First-principles data

* Ca2CuFeO3Se (space group P4/nmm), (100) surface plane, 9.5 Å thick film: r²SCAN surface formation energy 0.9 J/m^2
* Y2CF2 (space group P-3m1), (11-20) surface plane, 10.9 Å thick film: r²SCAN surface formation energy 1.6 J/m^2
* Y3Pt2AgIn3 (space group P-62m), (10-10) surface, 13.3 Å film: TM (remark: doubtful: it includes the strain energy of another functional's geometry) surface formation energy 1.6 J/m^2
* potassium copper vanadium sulfide (K2CuVS4) (space group Fddd), (100) surface plane, 5.3 Å thick film: HSEsol (remark: doubtful: it includes the strain energy of another functional's geometry) surface formation energy 0.8 J/m^2
* intermetallic Zn2In3 (space group P4/mbm), (100) surface plane, 14.4 Å thick film: LDA surface formation energy 0.8 J/m^2
* indium phosphide (InP) (space group P42/mnm), (001) surface plane, 14.6 Å thick film: vdW-DF3-opt2 (remark: doubtful: it includes the strain energy of another functional's geometry) surface formation energy 0.7 J/m^2 [experiment: InP (F-43m): surface energy 0.86 J/m² (single crystal, (110) face, indentation bend fracture)]
* Ag3Cu (space group P4/nmm), (101) surface, 8.4 Å film: SevenNet-0 (machine-learned potential) surface formation energy 1.0 J/m^2
* La9Ga4 (space group I4/m), (101) surface, 9.3 Å film: HSE (remark: doubtful: it includes the strain energy of another functional's geometry) surface formation energy 0.9 J/m^2
* intermetallic TiNbMo4Ru2 (space group R-3m), (10-10) surface plane, 3.8 Å thick film: HSE12s (remark: doubtful: it includes the strain energy of another functional's geometry) surface formation energy 2.6 J/m^2
* intermetallic Pd5Sn2 (space group Ibam), (010) surface plane, 12.5 Å thick film: r²SCAN surface formation energy 1.5 J/m^2
* Th2Pd2In (space group P4/mbm), (100) surface, 3.9 Å film: r2SCAN+D3(BJ)-ATM+SOC (remark: doubtful: it includes the strain energy of another functional's geometry) surface formation energy 1.7 J/m^2
* FrAt (space group Pm-3m), (110) surface plane, 13.2 Å thick film: r²SCAN surface formation energy 0.1 J/m^2
* intermetallic RhPt4 (space group R-3m), (10-11) surface plane, 4.8 Å thick film: LDA (remark: doubtful: it includes the strain energy of another functional's geometry) surface formation energy 2.6 J/m^2
* IrAsTe (space group Pmn21), (100) surface plane, 17.7 Å thick film: revTPSS (remark: doubtful: it includes the strain energy of another functional's geometry) surface formation energy 1.4 J/m^2
* scandium aluminum nitride (ScAlN2) (space group P3m1), (11-20) surface plane, 5.0 Å thick film: mBEEF (remark: doubtful: it includes the strain energy of another functional's geometry) surface formation energy 1.6 J/m^2
* GaAl3N2P2 (space group Cm), (010) surface, 6.9 Å film: GGA-PBEsol surface formation energy 0.5 J/m^2
* rhenium chromium oxide (ReCr2O6) (space group P42/mnm), (101) surface plane, 8.0 Å thick film: CHGNet 0.3.0 (machine-learned potential) surface formation energy 0.8 J/m^2
* Pt7Ag6 (space group R-3m), (10-11) surface, 9.0 Å film: EAM (force field) surface formation energy 1.6 J/m^2
* cubic BaF2 (space group Fm-3m), (110) surface plane, 10.9 Å thick film: HSE surface formation energy 0.4 J/m^2 [experiment: BaF2 (Fm-3m): surface energy 0.28 J/m² (single crystal, solid-vapour)]
* yttrium scandium nitride (Y2ScN3) (space group P-3m1), (11-20) surface plane, 6.7 Å thick film: PET-MAD-S 1.6 (machine-learned potential) surface formation energy 2.2 J/m^2
* intermetallic Ti5In4 (space group I4/mmm), (110) surface plane, 14.3 Å thick film: MACE-MPA-0 (machine-learned potential) surface formation energy 1.3 J/m^2
* ZrMo2B4 (space group Immm), (100) surface, 7.8 Å film: SevenNet-0 (machine-learned potential) surface formation energy 2.5 J/m^2
* V2RhC (space group R3m), (11-20) surface, 7.1 Å film: GGA-PBEsol surface formation energy 3.2 J/m^2
* SrMg2InSn (space group I4mm), (100) surface, 4.7 Å film: AM05 (remark: doubtful: it includes the strain energy of another functional's geometry) surface formation energy 0.8 J/m^2